Calculations on a neutral sulfur-on-silver antisite in AgYS2 (P3m1, No. 156) (36-atom cell) with DD-r²SCANH (remark: doubtful: a label or description may not fit the structure that was computed) yield a calculated largest energy gap near the Fermi level of 2.557 eV, a calculated E_LUMO − E_HOMO of 0.705 eV, a cell spin magnetic moment of 1 μ_B and a maximum atom-resolved spin moment of 0.216 μ_B.

With HSE06, we obtain for Ag6La2Ca(10-10) surface (P6/mmm, No. 191) (14.3 Å film) a mean density of states in a window of roughly ±0.2 eV centred on E_F of 0.606 states/eV per atom.

Calculations on SnVO4 (Cmmm, No. 65) with HISS yield a θ_D^el of 706.3 K.

Calculations on a magnesium substitutional on antimony (next to 6 Se) in ScSbSe2Te (P1, No. 1) (1 in 6) with rVV10 yield a substitution energy E_sub of -1.61 eV.

Calculations on Ga3In3SeTe5 (Cm, No. 8) with HISS yield a m_e* of 0.23 mₑ.

Calculations on TiZr2N (Immm, No. 71) with MACE-MPA-0 (machine-learned potential) yield a mean atomic volume of 17.2 Å³ per atom.

Calculations on RhZnF6(10-10) surface (R-3, No. 148) (5.8 Å film) with PBEsol yield a mean density of states in a window of roughly ±0.2 eV centred on E_F of 0.627 states/eV per atom, a spin polarization near E_F of -97.52 % and a maximum atom-resolved spin moment of 0.555 μ_B.

With HSE06, we obtain for a neutral Ag vacancy (site 1 of 2) in Ag2SnTe3 (Cc) (36-atom cell) (remark: doubtful: a missing or small moment may come from starting with too little spin, or none) a calculated E_LUMO − E_HOMO of 0.000 eV.

With SevenNet-0 (machine-learned potential), we obtain for CuK2O2 (I4/mmm, No. 139) a bulk elastic modulus of 31 GPa.

With r2SCAN, we obtain for a neutral Pb vacancy (site 2 of 2) in Mg2Pb3S5 (C2/m) (40-atom cell) a calculated largest energy gap near the Fermi level of 0.672 eV and a calculated E_LUMO − E_HOMO of 0.000 eV.

With r2SCAN, we obtain for the (100) surface of In2Ga2AlAs5 (I-4m2) (4.1 Å film) an ionization energy of 5.38 eV.

Calculations on a chromium substitutional on iron in AlFe2Ge (Fm-3m, No. 225) (1 in 16) with PBEsol (remark: doubtful) yield a cell spin magnetic moment of 3.198 μ_B.

Calculations on a bismuth substitutional on iron in SnNiFeO4 (Imma, No. 74) (1 in 4) with r2SCAN yield a spin polarization near E_F of -8.42 %, a cell spin magnetic moment of 4.633 μ_B and a maximum atom-resolved spin moment of 3.380 μ_B.

With TM, we obtain for HgMgTe2 (P3m1, No. 156) a m_e* of 0.06 mₑ.

Calculations on Ca4MgCo3S8 (Fmm2) with PET-OMat-S (machine-learned potential) yield a ΔE_f of -1.18 eV/atom.

Calculations on a silver substitutional on ruthenium in Co3RuLa2 (P63/mmc, No. 194) (1 in 6) with vdW-DF2 yield a substitution energy E_sub of 0.71 eV.